Calculated properties

| compound | space group | system | theory | remark | result |
|---|---|---|---|---|---|
| MgLaAu4Zn2 | R-3m, No. 166 | Va_{Mg}× defect, 32-atom cell | hybrid DFT (HSE06) | - | DOS near E_F (about ±0.4 eV) 0.375 states/eV per atom |
| In3Te4 | R-3m, No. 166 | B_{Te} defect (3-fold site), 1 in 16 | r2SCAN+rVV10 | doubtful | DOS near E_F (about ±0.4 eV) 0.214 states/eV per atom |
| IrAl2O6 | P42/mnm, No. 136 | Va_{O}× defect (site 2 of 2), 36-atom cell | SCAN | - | DOS near E_F (about ±0.4 eV) 0.408 states/eV per atom |
| Sc2FePt | Fm-3m | Ni substituting for Fe, 1 in 8 | vdW-DF2 | doubtful: the run may have ended in a false, metastable or unconverged electronic or spin state | DOS near E_F (about ±0.4 eV) 0.734 states/eV per atom; spin polarisation near the Fermi level -10.94 %; total spin moment per cell 3.449 μ_B; largest single-site spin moment (m_max) 1.031 μ_B |
| Zr6B2CS3 | C2/m, No. 12 | - | hybrid DFT (HSE06) | - | DOS near E_F (about ±0.4 eV) 0.273 states/eV per atom |
| TiMnCu4Ga2 | P4/mmm, No. 123 | Hf_{Ti} defect, 1 in 4 | r2SCAN+rVV10 | - | DOS near E_F (about ±0.4 eV) 0.320 states/eV per atom; spin polarisation near the Fermi level 10.04 %; total spin moment per cell 16.34 μ_B; largest single-site spin moment (m_max) 3.933 μ_B |
| ordered Ag2CuAl3.75In0.25 | R3m, No. 160 | - | SOGGA11 | - | DOS near E_F (about ±0.4 eV) 0.346 states/eV per atom |
| Mo5Cr3N8 | Pmm2, No. 25 | C_{i}× defect, 32-atom cell | TM | - | DOS near E_F (about ±0.4 eV) 0.510 states/eV per atom |